Calculated properties

## a-InGaZnO4 at a low density of 5.24 g/cm³, O atom (bonded to 1 In, 1 Ga and 1 Zn; 3.84 Å from the defect) at an O vacancy (charge 0; the missing O was bonded to 2 In and 1 Ga; nearest metals In at 1.7 Å, In at 1.8 Å, Ga at 2.2 Å, Ga at 2.9 Å and In at 3.4 Å)
r2SCAN results
remark: such values missed their lab check; a learned potential made the glass
¹⁷O quadrupole coupling constant (C_Q): 5.78 MHz
EFG asymmetry parameter η: 0.26